Simulation summary

BaSc2P2 (space group P-3m1)
functional: r2SCAN+rVV10
maximum local spin magnetic moment μ$_{spin}$ within a sphere: 0.21 μ_B

vivianite-type Ni$_3$(PO$_4$)$_2$·8H$_2$O
functional: r2SCAN+U+rVV10
maximum local spin magnetic moment μ$_{spin}$ within a sphere: 1.73 μ_B

La2CoIr3As4 (space group P-4m2)
functional: r2SCAN
maximum local spin magnetic moment μ$_{spin}$ within a sphere: 1.53 μ_B

CrNi$_6$Ti (space group P-6m2, no. 187)
functional: r2SCAN
maximum local spin magnetic moment μ$_{spin}$ within a sphere: 2.52 μ_B